InAlP$_2$ [I$\bar{4}$2d, no. 122] by HSE => volume per atom 23 Å³ per atom
Mn$_3$Ge [Fm$\bar{3}$m, no. 225] by MACE-MPA-0 (machine-learned potential) => volume per atom 12 Å³ per atom
Tl$_2$Ga$_2$AlAs$_5$ [I$\bar{4}$m2, no. 119] by LDA => volume per atom 25 Å³ per atom
In$_2$Ga$_2$Te$_5$Se [Cm, no. 8] by r2SCAN+D3(BJ) => volume per atom 31 Å³ per atom